DFT results

Crystal; Space group; Method; Result
ZnAc₂O₄; #64; DFT (r2SCAN); E_f -3.02 eV/atom
Re4Al3Si5; Pmm2; DFT (r2SCAN); computed electronic band gap 0.00 eV
NaTl₂CoCl₆; #225; hybrid DFT (HSE06); computed electronic band gap 2.75 eV
zircon-type TmAsO₄; -; DFT (r2SCAN); mean atomic volume 12.6 A^3/atom